Calculated properties

r²SCAN+rVV10//rev-vdW-DF2 run on the reaction MoH2Cp2* → MoH2(Cp)* + (Cp)* on Mo(110) precovered with 11.4 H per nm², 1.75 nm² cell (remark: the same calculation in rev-vdW-DF2 missed its lab check on clean surfaces' barriers; the clean surface was searched harder than the layer; the clean surface's value is doubtful) finished: energy of the transition state less that on the clean surface, both relative to the gas = 0.98 eV
RPBE//rev-vdW-DF2 run on the reaction Ru(C2H5)Cp(CO)2* → Ru(cyclo[CCHCHCHCH])(C2H5)(CO)2* + H* on Ru(0001) precovered with 5.0 C2H5 per nm², 1.59 nm² cell (remark: the layer rearranges into a higher form than its reference, and a lower one may exist; the search may have missed a lower arrangement of the layer; it binds differently on the clean surface) finished: energy of the transition state less that on the clean surface, both relative to the gas = 3.31 eV
rev-vdW-DF2 run on Rh(CH₂CHCH₂)₃* + O* → Rh(CH₂CHCH₂)₂(CH₂CHCH)* + OH* on Rh(111) (10.2 O/nm² precoverage), in-plane cell area 1.57 nm² (remark: this method missed its lab check on clean surfaces' barriers; the clean surface's cell may differ in width; it binds differently on the clean surface) finished: energy of the transition state less that on the clean surface, both relative to the gas = 1.73 eV